Calculated properties

| Compound | Symmetry | Case | Method | Result |
|---|---|---|---|---|
| MnP-type IrSi | Pnma | (001)-oriented surface, thickness t = 6.3 Å | DFT (PBEsol) | mean distance to the nearest neighbour 2.373 Å; distance between the film's outermost nuclei 5.212 Å; shortest distance between two atoms 2.364 Å |
| rhombohedral CoNiSi4 | R-3m | (11-20)-oriented surface, thickness t = 7.5 Å | DFT (PBEsol) | mean distance to the nearest neighbour 2.300 Å; distance between the film's outermost nuclei 5.765 Å; shortest distance between two atoms 2.273 Å |
| cubic ZrOS | P213 | (001)-oriented surface, thickness t = 11.5 Å | DFT (PBE) | mean distance to the nearest neighbour 2.192 Å; distance between the film's outermost nuclei 9.880 Å; shortest distance between two atoms 1.907 Å |
| monoclinic BaSb2 | C2/m | (010)-oriented surface, thickness t = 10.3 Å | DFT (PBE) | mean distance to the nearest neighbour 3.093 Å; distance between the film's outermost nuclei 7.621 Å; shortest distance between two atoms 2.811 Å |
| FeSi-type RhSn | - | (001)-oriented surface, thickness t = 7.7 Å | DFT (PBEsol) | mean distance to the nearest neighbour 2.637 Å; distance between the film's outermost nuclei 6.075 Å; shortest distance between two atoms 2.608 Å |
| 3R-WS2 | - | atomically thin sheet, thickness of 2 layers | rev-vdW-DF2 | mean distance to the nearest neighbour 2.417 Å; height between the outermost atoms 9.373 Å; mean spacing of the layers 6.218 Å |
| ordered PtGe0.5Si0.5 | - | thin (100)-oriented layer, film thickness ~7 Å, plane indexed on the ordered lattice, Ta replacing the outermost Ge atoms | DFT (PBEsol) | mean distance to the nearest neighbour 2.445 Å; height between the outermost atoms 5.607 Å; distance from a replaced site to the nearest atom of the rest of the film 2.549 Å |
| orthorhombic TaW | Cmmm | (100)-oriented surface, thickness t = 8.0 Å | DFT-LDA | mean distance to the nearest neighbour 2.646 Å; distance between the film's outermost nuclei 6.207 Å; shortest distance between two atoms 2.586 Å |
| rhombohedral Pb3Sn2S2Se3 | R-3m | (11-20)-oriented surface, thickness t = 4.3 Å | DFT (PBE) | mean distance to the nearest neighbour 2.740 Å; distance between the film's outermost nuclei 2.160 Å; shortest distance between two atoms 2.627 Å |
| trigonal Al3NPAs | P3m1 | (11-20)-oriented surface, thickness t = 7.3 Å | r2SCAN meta-GGA | mean distance to the nearest neighbour 2.100 Å; distance between the film's outermost nuclei 6.569 Å; shortest distance between two atoms 1.809 Å |
| rhombohedral PdAu | R-3m | (11-20)-oriented surface, thickness t = 4.3 Å | DFT (PBE) | mean distance to the nearest neighbour 2.766 Å; distance between the film's outermost nuclei 2.831 Å; shortest distance between two atoms 2.657 Å |
| Janus SnSSe | - | atomically thin sheet, thickness of 3 layers | PBE+D3(BJ) | mean distance to the nearest neighbour 2.639 Å; height between the outermost atoms 14.93 Å; mean spacing of the layers 5.928 Å |